First-principles data

We ran HSE06 hybrid DFT on the ordered Ba0.5Ca0.5Au (1 1 0) surface (P4/mmm) (10.6 Å slab) (remark: doubtful) and found that its density of states within about 0.2 eV of the Fermi level is 0.552 states/eV per atom.